Simulation summary

- LaAlO3 in non-crystalline form, one Kr atom, lowest-energy site in one cell, centered 2.11 Å from the nearest atom of the pristine glass, shortest contact Kr–O 2.89 Å: r2SCAN on r2SCAN+rVV10 geometries (remark: not checked against measurements; a learned potential made the glass; bonds of the glass change; counted from a lower form of the glass) solution energy E_sol (gas-phase reference, negative = bound) 1.22 eV